When the band of the Hf-O stretch of OH bonded to Hf (mixed with the bend of OH bonded to Hf; the 2nd highest in wavenumber of 3 such; one mode per cell) at the reacting site before the step Hf-O-H* + GaMe3 → Hf-O-GaMe2* + CH4 (earlier: HfCl4 binds at O-H and loses Cl as HCl, then H2O replaces the grafted group's Cl with OH, releasing HCl (three times)) on SiO₂(101) (α-cristobalite, 4.9 single silanols/nm²) (1.6 nm² cell) is calculated with rev-vdW-DF2 (remark: not checked against measurements; less sure, as it couples to atoms that were held), the infrared intensity I_⊥ (per cell, field perpendicular to the surface plane) is 1.1 km/mol.